First-principles data

crystal & space group & case & functional & remark & result & measured \\
\hline
rhombohedral RhSm$_{2}$Ca$_{5}$ & R-3m & - & GGA-PBEsol & - & atomic volume 36.6 Å3/atom & - \\
AgScS2 & P3m1 & - & r2SCAN+rVV10 & - & theoretical density 4.37 g/cc; atomization energy per atom 4.81 eV/atom & - \\
hexagonal Sc$_{4}$Y$_{2}$O$_{9}$ & P6$_{3}$cm & - & r²SCAN & - & calculated direct gap E$_{g}$^dir 3.62 eV & - \\
monoclinic VPtB$_{5}$As$_{2}$P$_{4}$O$_{26}$ & P2 & - & r²SCAN & - & theoretical density 3.60 g/cc; formation energy with respect to competing phases 48 meV/atom; atomization energy per atom 5.57 eV/atom & - \\
monoclinic NiKCs$_{4}$O$_{4}$ & P2$_{1}$/c & - & r2SCAN+U & - & formation energy with respect to competing phases 48 meV/atom & - \\
KInBi & P4/nmm & - & r2SCAN+rVV10 & - & width of the spectral range with hyperbolic behavior 0.58 eV; chroma in the L*a*b* color space 7; CIELAB L* 72; a* (redness/greenness) 0.00; colour coordinate b* 7; lowest plasma energy ħω_p over all polarisations 1.09 eV & - \\
orthorhombic ordered Sc$_{0.5}$Al$_{0.5}$N & Pna2$_{1}$ & - & HSEsol & - & calculated band-gap energy 3.86 eV & - \\
GeS & Cmcm & - & an independent-particle absorption spectrum (r2SCAN+D4, shifted to HSE06's gap) & - & calculated offset of the absorption edge above E$_{g}$ 0.26 eV; birefringence at 589 nm 0.180; refractive index n (λ = 589 nm) 2.59 & GeS (Pnma): refractive index 3.48 (at 589 nm) \\
tetragonal Ta$_{2}$FeO$_{6}$ & P4$_{2}$/mnm & - & r2SCAN+U & - & formation enthalpy -2.87 eV/atom & - \\
triclinic AlNa$_{5}$KAs$_{3}$ & P-1 & temperature: 300 & HSE & - & largest principal value of the lattice thermal conductivity tensor at 300 K (HSE06, phonon BTE) 0.58 W/m-K; Tr(κ$_{L}$)/3 of the isotope-pure crystal at 300 K from the phonon Boltzmann equation with HSE06 0.53 W/m-K; four-phonon scattering fraction for heat-carrying phonons at 300 K (BTE, HSE06) 23.4 %; mean free path above which phonons carry half of the heat at 300 K (Boltzmann transport, HSE06) 2.8 nm; HSE06 lattice thermal conductivity in the a direction at 300 K from the phonon BTE 0.54 W/m-K; HSE06 phonon thermal conductivity in the b direction at 300 K from Boltzmann transport theory 0.57 W/m-K & - \\
triclinic Ga$_{3}$OCl$_{5}$ & P-1 & - & r²SCAN & - & formation enthalpy -1.37 eV/atom & - \\
tetragonal Ga$_{8}$NiCo & I4/mmm & - & r²SCAN & - & formation enthalpy -0.10 eV/atom & - \\
cubic SnIrZrLi & F-43m & - & r2SCANh & - & atomic volume 16.7 Å3/atom & - \\
cubic Ti$_{3}$YO$_{6}$ & Ia-3 & - & r2SCAN+U & - & compression modulus 181 GPa & - \\
orthorhombic RhSbSe & Pmn2$_{1}$ & - & r²SCAN & - & formation enthalpy -0.62 eV/atom & - \\
rhombohedral InZnPS & R3m & temperature: 300, grain: 20 & Boltzmann equation in r2SCAN+rVV10 & - & isotropic average of the lattice thermal conductivity tensor at 300 K (Boltzmann transport, r2SCAN meta-GGA) 15.42 W/m-K; 300 K lattice thermal conductivity (LTC) in the lowest-κ direction from r2SCAN Boltzmann transport calculations 14.67 W/m-K; max/min LTC anisotropy at 300 K (DFT-r2SCAN + BTE) 1.15; average phonon broadening relative to mode frequency at 300 K from the BTE with the r2SCAN functional 1.93 %; off-diagonal share of the lattice thermal conductivity at 300 K from r2SCAN Boltzmann transport 0.51 %; direction-averaged lattice thermal conductivity κ$_{L}$ for 20 nm grains at 300 K from dispersion-corrected r2SCAN 2.84 W/m-K & - \\
LiInO2 & I41/amd & - & HSE & - & calculated direct gap E$_{g}$^dir 4.10 eV & - \\
cubic Mg$_{3}$P$_{2}$ & Ia-3 & temperature: 300 & Boltzmann equation in PET-MAD, on a structure that the potential relaxed and DFT didn't & - & avg. phonon linewidth/frequency (300 K, BTE, ML potential) 1.05 %; ratio of coherences' conductivity κ$_{C}$ to total lattice thermal conductivity at 300 K (Boltzmann equation, machine-learned force field) 10.33 %; 4-phonon scattering normalised by total scattering for heat-transporting modes at 300 K (phonon Boltzmann equation, MLFF) 3.3 %; MFP below which phonons contribute 50% of κ$_{lat}$ at 300 K (ML potential, BTE) 61.9 nm & - \\
cubic Bi$_{4}$Ba$_{3}$ & P2$_{1}$3 & temperature: 300, bands: hse06, carriers: holes, doping: 19 & strained cells' stresses (r2SCAN+rVV10) & - & input longitudinal modulus for the AMSET calculation 42 GPa & - \\
orthorhombic Ti$_{2}$BiKO$_{6}$ & Pma2 & - & r²SCAN & - & atomic volume 12.9 Å3/atom & - \\
orthorhombic TiMnO$_{4}$ & Cmmm & temperature: 300 & r2SCAN+U & without scattering by spins & r2SCAN+U Boltzmann-transport lattice thermal conductivity κ$_{l}$ along the highest-κ direction at 300 K 34.02 W/m-K; directionally averaged isotopically pure lattice thermal conductivity κ$_{lat}$ at 300 K from the Boltzmann transport equation with r²SCAN+U 24.38 W/m-K; BTE-calculated LTC along the a axis at 300 K using r2SCAN+U 20.62 W/m-K; κ$_{lat}$,b (300 K, BTE, r²SCAN+U) 18.07 W/m-K; κ$_{L}$ along c at 300 K (r2SCAN+U, phonon BTE) 34.02 W/m-K & - \\
cubic BiCuLi$_{2}$ & F-43m & - & HSE & - & calculated direct gap E$_{g}$^dir 0.17 eV & - \\
hexagonal GaSiSbTe & P-6m2 & - & vdW-DF3-opt2 & - & theoretical density 4.89 g/cc; formation energy with respect to competing phases 87 meV/atom & - \\
(110) tetragonal VNbCu$_{2}$Li$_{4}$S$_{8}$ surface & P-4m2 & - & r²SCAN & - & valence band maximum below the vacuum level 4.45 eV & - \\
Ba3Ir2O9 & R-3c & (11-26) surface & r²SCAN & - & γ$_{surf}$ 0.67 J/m^2 & - \\
orthorhombic Ga$_{2}$MoNbHf & Cmmm & - & r²SCAN & - & formation enthalpy -0.40 eV/atom & - \\
monoclinic B$_{21}$O$_{24}$N$_{5}$ & C2 & - & r2SCAN, quasi-harmonic to first order & relaxed again to a c axis 7% shorter than its try's & direction-averaged linear expansion coefficient α$_{L}$(300 K) computed with the r2SCAN functional -1.8 ×10⁻⁶ K⁻¹; mean α$_{L}$ (r²SCAN, 300–1000 K) 0.6 ×10⁻⁶ K⁻¹; mode-averaged Grüneisen parameter at 300 K calculated with the r²SCAN functional -0.01; α$_{V}$ B$_{T}$ (300 K, r²SCAN) -0.01 MPa/K & - \\
tetragonal ZrScN$_{2}$ & I4$_{1}$/amd & - & phonons alone in PBEsol, at 300 K & - & 300 K mean free path of conduction electrons 9.9 nm & - \\
Y3AlSi5 & I41md & spin-orbit: if heavy & r2SCAN with the coupling to phonons & - & Sommerfeld coefficient γ (r2SCAN, SOC-corrected where applicable) 18.14 mJ/(mol K²) & - \\
(211) cubic Co$_{4}$Fe$_{3}$Sc surface & Im-3m & - & r²SCAN & - & work function Φ 4.06 eV & - \\
chalcopyrite CdSiAs$_{2}$ & I-42d & - & r2SCAN+rVV10 & - & atomic volume 23.7 Å3/atom & - \\
triclinic Nb$_{3}$CuO$_{8}$ & P-1 & temperature: 300 & HSE & - & largest principal value of the lattice thermal conductivity tensor at 300 K (HSE06, phonon BTE) 9.22 W/m-K; Tr(κ$_{L}$)/3 of the isotope-pure crystal at 300 K from the phonon Boltzmann equation with HSE06 6.57 W/m-K; four-phonon scattering fraction for heat-carrying phonons at 300 K (BTE, HSE06) 9.0 %; mean free path above which phonons carry half of the heat at 300 K (Boltzmann transport, HSE06) 16.0 nm; HSE06 lattice thermal conductivity in the a direction at 300 K from the phonon BTE 7.74 W/m-K; HSE06 phonon thermal conductivity in the b direction at 300 K from Boltzmann transport theory 8.70 W/m-K & - \\